Calculated properties

[DFT-r2SCAN] NH₂-decorated Ge dangling bond with three Ge back-bonds near the Al₂O₃/Ge(001) interface, 0.5 Å deep in Ge, interface 2, bottom Ge(001)/Al₂O₃ interface (remark: one site in one model; shallow levels aren't counted; a lower structure may be missing; its depth differs with its charge): stable charge across the gap of Ge = 0.00 e